First-principles data

PBE gives V$_3$S$_2$ (space group R32, no. 155) a basal-plane ρλ of 20.41 10⁻¹⁶ Ω m², an out-of-plane (c-axis) ρλ product of 8.619 10⁻¹⁶ Ω m², an isotropic Poisson ratio (VRH) of 0.383, a longitudinal wave velocity of the polycrystalline aggregate of 6.309 km/s, a shear sound speed (polycrystalline) of 2.747 km/s and a θ$_D$ from elastic constants of 379.9 K.